First-principles data

Formula	System	Functional	Remark	C_Q(¹⁷O) [MHz]
non-crystalline InGaZnO4	O atom (bonded to 2 Ga and 2 Zn; 2.43 Å from the defect) at interstitial H (charge -1; as H on metal; nearest metals Zn at 1.7 Å, Ga at 1.8 Å, Zn at 2.7 Å, Ga at 2.9 Å and Zn at 3.0 Å)	HSE06 on r2SCAN geometries	such values missed their lab check; a learned potential made the glass; usually not the lowest form at this charge	-3.79